Calculated properties

argon at the commensurate interface between Cu(111) and the Ta-terminated (0001) surface of trigonal Ta2N, most favorable segregation site, 1 solute per 0.72 nm², supercell with 13:9 surface cells, rotation angle 13.9°, in-plane strains in Ta2N of -1.2% and -1.2% by r²SCAN (remark: an idealized interface, with no sites tried inside the Ta2N) -> minimum Ar-Cu distance from the solute 2.46 Å, net Bader charge of the Ar solute -0.14 e, Voronoi volume of the Ar solute 13.9 Å³